HSE06 gives an O atom (bonded to 3 Hf at 2.01 to 2.10 Å; 3.1 Å from the defect's centre; 2.7 Å into the amorphous HfO2 from the interface) at an O vacancy with added 2 H (charge -2; 1.1 Å into the amorphous HfO2 from the interface) in a stack of amorphous HfO2 on amorphous SiO2 (remark: one small model of the interface) a q_IAO(O) in the ground state of -0.73 e. HSE06 gives an O atom (bonded to 1 H at 1.00 Å, 2 Hf at 2.15 to 2.17 Å and 1 La at 2.49 Å; bonded to the added H; 2.2 Å into the amorphous HfO2 from the SiO2/HfO2 interface nearest the channel's upper face) at an O vacancy with added H (charge +3; 2.2 Å into the amorphous HfO2 from the SiO2/HfO2 interface nearest the channel's upper face) in a stack of HfO2/SiO2 (La-doped) on Si(001) (remark: one small model of the interface; includes a wider rearrangement of the stack; atoms move off their sites; the passivant doesn't stay bonded at the defect) a q_IAO(O) in the ground state of -0.73 e.